DFT results

Fe3RuIr12 (space group P4/mmm), 193Ir Mössbauer spectrum / r²SCAN / site-averaged isomer shift δIS (rel. to Ir metal): 0.39 mm/s
Cr4 Ir3 Ru1 (space group I4/mmm), 193Ir Mössbauer spectroscopy / r²SCAN / site-averaged isomer shift δIS (rel. to Ir metal): 1.27 mm/s